Simulation summary

compound & space group & system & theory & remark & result & experimental value \\
\hline
MgP2SnS6 & - & P-site Hg in a sheet, 1 of 6 replaced & SevenNet-l3i5 (machine-learned potential) & - & substitutional energy 1.9 eV & - \\
Mg3Zn3SSe5 & Cm, monoclinic & - & PBE & - & cell volume per atom 25 Å³ per atom & - \\
In2ScAlO6 & Cm, monoclinic & - & PBE & - & electron effective mass m* 0.30 m_e & - \\
EuSrO2 & P4/mmm, tetragonal & (110) face, film 7.7 angstroms in thickness & r2SCAN & doubtful & E_vac − EF 2.1 eV & - \\
ordered In0.5Ga0.5AlO3 & Cm, monoclinic & - & MS2 & - & calculated band gap 2.8 eV & - \\
AlN (aluminum nitride) & - & neutral H at an interstitial site, 36-atom simulation cell & PBE & - & calculated largest spacing between adjacent energy levels near the Fermi level 1.663 eV; calculated energy of the lowest unoccupied state relative to the highest occupied state 0.115 eV & undoped AlN (wurtzite, P63mc): band gap = 6.2 eV (300 K, direct) \\
ordered In0.5Ga0.25Al0.25As0.75P0.25 & Cm, monoclinic & (010) face, film 8.2 angstroms in thickness & PBEsol & - & ⟨dNN⟩ 2.442 Å; vertical distance between the film's topmost and bottommost nuclei 6.821 Å; shortest interatomic distance d_min 2.326 Å & - \\
GaAlSb2 & R3m & (11-20) surface, 4.3 Å film & PBE+D3 & - & conduction band minimum below the vacuum level 3.8 eV & - \\